Computed values

We ran PBEsol+DMFT at 600 K on pyrochlore V<sub>2</sub>Er<sub>2</sub>O<sub>7</sub> (remark: 4f levels left out) and found that its magnetic-ion contribution to the states at the poorer edge of that gap is 85 %.